Simulation summary

According to optB88-vdW//rev-vdW-DF2, the dissociation of adsorbed SiI$_3$N(CH$_3$)$_2$ into adsorbed N(CH$_3$)$_2$ and SiI$_3$ on Si-terminated ZrSi$_2$(021) (lattice parameters c < a < b) (remark: not checked against measurements) has a reaction energy with each species adsorbed separately of -1.30 eV.
At the RPBE//rev-vdW-DF2 level, the reaction CH2OH* → CH2* + OH* on Si-terminated NbSi2(10-12) (remark: not checked against measurements) shows a reaction energy with each species adsorbed separately of -1.37 eV.